{"compound": "Zr3AuC", "space_group": "Cmcm", "method": "r2SCAN meta-GGA", "L* (CIELAB colour)": 76, "colour parameter a*": 0.00, "colour coordinate b*": 14, "CIELAB chroma C*": 14}
{"compound": "CeEu2TaO6", "space_group": "P21/c", "method": "r²SCAN+U", "electron effective mass m* [m₀]": 1.30}
{"compound": "Ti6Sn2S", "space_group": "P-62m", "method": "r2SCAN meta-GGA", "principal component of the electric field gradient at the tin site [×10²¹ V/m²]": 16.5, "(V_xx − V_yy)/V_zz at the Sn site": 0.00, "principal component of the electric field gradient at the sulfur site [×10²¹ V/m²]": -1.95, "(V_xx − V_yy)/V_zz at the S site": 0.00, "magnitude of C_Q(S) [MHz]": 3.27, "highest ν_NQR(S) [MHz]": 1.64}
{"compound": "Cs3TlMo2O8", "space_group": "P-3m1", "method": "HSE06 hybrid DFT", "calculated energy band gap [eV]": 5.08}
{"compound": "C12H24AgI3S6", "space_group": "C2/m", "method": "r²SCAN+rVV10", "B_0 [GPa]": 12}
{"compound": "LiScNiSn", "space_group": "F-43m", "method": "r²SCAN + SOC", "valence-band spin splitting [meV]": 3, "spin splitting Δ_CB [meV]": 2}
{"compound": "Cu2GaAlTe4", "space_group": "I-42m", "method": "r²SCAN+rVV10", "ratio of bulk modulus to shear modulus": 2.15, "longitudinal acoustic velocity [km s⁻¹]": 4.10, "shear-wave speed c_s [km s⁻¹]": 2.20, "v_m [km s⁻¹]": 2.45, "characteristic Debye temperature Θ [K]": 244, "κ_L,min [W/(m K)]": 0.53}
{"compound": "SrTiGe2O7", "space_group": "C2", "method": "HSE06 hybrid DFT", "calculated energy band gap [eV]": 4.82}